Calculations on As at the O position (As(O)) in lithium oxide (Pnma) (1/16 substitution) with GGA-PBEsol yield a net spin moment of the cell of 1 μB and a largest spin moment on one atom of 0.319 μB.
With LDA, we obtain for SrLi4As2 (R-3m) a calculated band gap of 0.75 eV.